hexagonal Co<sub>3</sub>Si in P6<sub>3</sub>/mmc
functional: revTPSS
formation energy: -0.34 eV per atom

hexagonal LaIr<sub>3</sub>Ge<sub>2</sub> in P6/mmm
functional: DFT-r2SCAN
formation energy: -0.72 eV per atom

NiVO4 in C2/m
functional: r²SCAN+U
formation energy: -1.70 eV per atom

triclinic Ag<sub>2</sub>MgSiSe<sub>3</sub>S in P1
functional: DFT-r2SCAN
formation energy: -0.66 eV per atom

cubic Cs<sub>2</sub>TaCl<sub>6</sub> in Fm-3m
functional: DFT-r2SCAN
formation energy: -1.98 eV per atom
lab value: formation enthalpy -1711 kJ/mol (single crystal, 298 K)

monoclinic Ca<sub>4</sub>N<sub>2</sub>BrF in Pm
functional: DFT-r2SCAN
formation energy: -1.89 eV per atom

orthorhombic La<sub>2</sub>Te<sub>2</sub>S in Cmc2<sub>1</sub>
functional: DFT-HSE06
formation energy: -2.04 eV per atom

GaAl4Sb5 in Imm2
functional: r²SCAN+rVV10
formation energy: -0.23 eV per atom

hexagonal ErNbN<sub>2</sub> in P6<sub>3</sub>/mmc
functional: r²SCAN+rVV10
formation energy: -1.84 eV per atom

rhombohedral BaSr<sub>7</sub>MnTi<sub>7</sub>O<sub>24</sub> in R3m
functional: DFT-r2SCAN
formation energy: -3.34 eV per atom

TiMoB2 in Pmc21
functional: DFT-r2SCAN
formation energy: -0.85 eV per atom

trigonal Zn<sub>3</sub>MnS<sub>4</sub> in P3m1
functional: DFT-r2SCAN
formation energy: -1.01 eV per atom